Calculated properties

AuPd2Zr [I4/mmm]; r²SCAN; mean interband ε2 from 800 to 2500 nm 7.9
AsTe6Ti2 [C2/m]; r2SCAN+rVV10; mean interband ε2 from 800 to 2500 nm 25